According to r2SCAN, As on the N site (AsN) in wurtzite indium(III) nitride [P6_3mc, No. 186] (1-in-18 replacement) has a lattice constant a of 3.587 angstrom, a c-axis length of 5.809 angstrom, a ⟨d⟩ from the doped site to its 4 NNs of 2.500 angstrom and a volume change per atom of 3.501 %.

According to PBEsol, Ga on the Si site (GaSi) (site 1 of 2) in trigonal SnSiC2 [P3m1, No. 156] (1-in-8 replacement) has a lattice constant a of 3.325 angstrom, a c-axis length of 11.01 angstrom, a ⟨d⟩ from the doped site to its 4 NNs of 2.067 angstrom and a volume change per atom of 0.842 %.

At the PBE level, Ni on the Co site (Ni_Co) in A15 V3Co (1-in-8 replacement) shows a lattice constant a of 4.651 angstrom, a ⟨d⟩ from the doped site to its 12 NNs of 2.613 angstrom and a volume change per atom of 0.170 %.

According to r2SCAN, As on the P site (AsP) (next to 3 Ta and 3 W) in trigonal TaWMoP3 [P3m1, No. 156] (1-in-12 replacement) has a lattice constant a of 3.265 angstrom, a c-axis length of 9.745 angstrom, a ⟨d⟩ from the doped site to its 6 NNs of 2.555 angstrom and a volume change per atom of 0.920 %.